First-principles data

one-shot HSE06 on r2SCAN+rVV10 orbitals and geometries gives a freestanding polar orthorhombic (Pmn2_1) HfO2 (110) slab with 2 cation layers (Miller indices referred to a 3.4 × 5.1 × 3.8 Å cell, clean surface) (remark: not checked against measurements; the k-mesh can miss a band edge) an electron affinity (EA) based on the bulk conduction band edge, averaged over the top and bottom surfaces of 2.46 eV.
r2SCAN+rVV10 predicts that a free-standing (011) film of 8 cation layers cut from polar orthorhombic (Pca21) Hf0.5Zr0.5O2 (polar axis c, Hf and Zr in alternate planes, at -3% biaxial strain, with 1 × (OH⁻ added on the positive face and H⁺ added on the negative face) per 35 Å² cell) (remark: not checked against measurements; sensitive to the arrangement of H; the k-mesh can miss a band edge) has an electron affinity (EA) based on the bulk conduction band edge, on the face with positive polarisation charge of 2.57 eV and a bulk-referenced electron affinity (negative polarization face) of 1.67 eV.
one-shot HSE06 on r2SCAN+rVV10 orbitals and geometries predicts that an isolated slab with 6 metal-atom layers built from bulk ferroelectric Pca21 ZrO2 in the (100) orientation (polar axis [001], HF-covered surfaces (1 HF/26 Å² each)) (remark: not checked against measurements; sensitive to the arrangement of H; the k-mesh can miss a band edge) has an electron affinity (EA) based on the bulk conduction band edge, averaged over the top and bottom surfaces of 3.13 eV.
one-shot HSE06 on r2SCAN+rVV10 orbitals and geometries gives a free-standing (100)-oriented anatase TiO2 film (I41/amd, 8 cation layers thick) (2×1 slab, coverage of 7 H2O per 72 Å² on each face) (remark: not checked against measurements; some molecules are loosely bound and turn easily; sensitive to the arrangement of H; one-shot gaps come out too wide in this compound; the k-mesh can miss a band edge) a mean electron affinity of the two faces of 3.07 eV and a calculated electronic band gap (counting any surface states) of 4.26 eV.